First-principles data

r²SCAN predicts that C2DyKO6 (C2/c) has a mean Bader basin volume (K) of 19.1 Å³, a mean Bader basin volume (Dy) of 13.0 Å³, a mean Bader basin volume (C) of 3.1 Å³ and a mean Bader basin volume (O) of 15.2 Å³. r2SCAN+rVV10 gives LaLi3Po3 (R-3) a mean Bader basin volume (Li) of 4.2 Å³, a mean Bader basin volume (La) of 24.4 Å³ and a mean Bader basin volume (Po) of 60.5 Å³. r²SCAN gives Cu3Pd4Pt (Pmma) a mean Bader basin volume (Pd) of 15.1 Å³, a mean Bader basin volume (Pt) of 16.7 Å³ and a mean Bader basin volume (Cu) of 11.2 Å³. r2SCAN+U predicts that Mn2NbO12V3 (C2/m) has a mean Bader basin volume (Mn) of 10.1 Å³, a mean Bader basin volume (Nb) of 9.3 Å³, a mean Bader basin volume (V) of 6.7 Å³ and a mean Bader basin volume (O) of 13.4 Å³. r²SCAN predicts that AgAu3La2Si4 (P-4m2) has a mean Bader basin volume (La) of 21.5 Å³, a mean Bader basin volume (Ag) of 19.2 Å³, a mean Bader basin volume (Au) of 23.9 Å³ and a mean Bader basin volume (Si) of 15.9 Å³. r2SCAN+rVV10 gives C10H12Cl2O4 (P21/c) a mean Bader basin volume (C) of 8.9 Å³, a mean Bader basin volume (H) of 5.7 Å³, a mean Bader basin volume (O) of 15.6 Å³ and a mean Bader basin volume (Cl) of 28.8 Å³. r²SCAN predicts that calcium digermanide (P63mc) has a mean Bader basin volume (Ca) of 14.8 Å³ and a mean Bader basin volume (Ge) of 27.8 Å³. r2SCAN+rVV10 gives C11H10Cl2N4OZn (Fdd2) a mean Bader basin volume (Zn) of 12.1 Å³, a mean Bader basin volume (C) of 10.1 Å³, a mean Bader basin volume (O) of 15.7 Å³, a mean Bader basin volume (N) of 14.0 Å³, a mean Bader basin volume (H) of 5.7 Å³ and a mean Bader basin volume (Cl) of 34.6 Å³. r2SCAN+rVV10 gives C6H13InO3 (P1) a mean Bader basin volume (In) of 17.4 Å³, a mean Bader basin volume (H) of 7.2 Å³, a mean Bader basin volume (C) of 9.6 Å³ and a mean Bader basin volume (O) of 15.0 Å³. r2SCAN+U gives NpSnBr6 (P-31c) a mean Bader basin volume (Np) of 19.8 Å³, a mean Bader basin volume (Sn) of 23.6 Å³ and a mean Bader basin volume (Br) of 39.2 Å³. r2SCAN+rVV10 gives K2SeTe2U (C2/m) a mean Bader basin volume (K) of 22.1 Å³, a mean Bader basin volume (U) of 22.7 Å³, a mean Bader basin volume (Te) of 50.4 Å³ and a mean Bader basin volume (Se) of 40.9 Å³. r²SCAN predicts that O6RuSbSn (P42nm) has a mean Bader basin volume (Sn) of 9.9 Å³, a mean Bader basin volume (Ru) of 11.9 Å³, a mean Bader basin volume (Sb) of 9.3 Å³ and a mean Bader basin volume (O) of 12.1 Å³. r2SCAN+rVV10 predicts that CuGaSeTe (Cc) has a mean Bader basin volume (Cu) of 15.9 Å³, a mean Bader basin volume (Ga) of 16.4 Å³, a mean Bader basin volume (Te) of 35.3 Å³ and a mean Bader basin volume (Se) of 28.9 Å³. r²SCAN gives C3NTa4 (Pm-3m) a mean Bader basin volume (Ta) of 10.7 Å³, a mean Bader basin volume (C) of 11.5 Å³ and a mean Bader basin volume (N) of 10.5 Å³. r2SCAN+rVV10 gives Br6InSnTl (P312) a mean Bader basin volume (Tl) of 33.1 Å³, a mean Bader basin volume (In) of 15.3 Å³, a mean Bader basin volume (Sn) of 23.9 Å³ and a mean Bader basin volume (Br) of 39.8 Å³. r²SCAN gives Ag4Ba3Sn4 (Immm) a mean Bader basin volume (Ba) of 29.3 Å³, a mean Bader basin volume (Ag) of 27.3 Å³ and a mean Bader basin volume (Sn) of 33.4 Å³. r²SCAN predicts that BiF8Sr2 (Immm) has a mean Bader basin volume (Sr) of 16.2 Å³, a mean Bader basin volume (Bi) of 13.8 Å³ and a mean Bader basin volume (F) of 13.4 Å³. r²SCAN predicts that CaMg2Rh2 (P4/mbm) has a mean Bader basin volume (Ca) of 13.9 Å³, a mean Bader basin volume (Mg) of 6.2 Å³ and a mean Bader basin volume (Rh) of 31.6 Å³. r²SCAN predicts that Sr2Ag3GaGe4 (P-4m2) has a mean Bader basin volume (Sr) of 19.2 Å³, a mean Bader basin volume (Ag) of 22.1 Å³, a mean Bader basin volume (Ga) of 18.9 Å³ and a mean Bader basin volume (Ge) of 23.0 Å³. r2SCAN+rVV10 predicts that Ba2MnScTe5 (Cmc21) has a mean Bader basin volume (Ba) of 27.9 Å³, a mean Bader basin volume (Mn) of 15.7 Å³, a mean Bader basin volume (Sc) of 12.3 Å³ and a mean Bader basin volume (Te) of 44.2 Å³. r2SCAN+rVV10 predicts that Fr3P2Cl9 (P-3m1) has a mean Bader basin volume (Fr) of 39.7 Å³, a mean Bader basin volume (P) of 12.6 Å³ and a mean Bader basin volume (Cl) of 30.1 Å³. r²SCAN predicts that NNaOSi (Pca21) has a mean Bader basin volume (Na) of 8.4 Å³, a mean Bader basin volume (Si) of 3.1 Å³, a mean Bader basin volume (O) of 19.0 Å³ and a mean Bader basin volume (N) of 15.6 Å³. r²SCAN predicts that Ca2TiRh5B2 (P4/mbm) has a mean Bader basin volume (Ca) of 11.2 Å³, a mean Bader basin volume (Ti) of 10.1 Å³, a mean Bader basin volume (Rh) of 18.5 Å³ and a mean Bader basin volume (B) of 7.8 Å³. r²SCAN gives Ti3RhIr2Ga3 (P-62m) a mean Bader basin volume (Ti) of 9.7 Å³, a mean Bader basin volume (Rh) of 18.8 Å³, a mean Bader basin volume (Ir) of 22.2 Å³ and a mean Bader basin volume (Ga) of 13.9 Å³.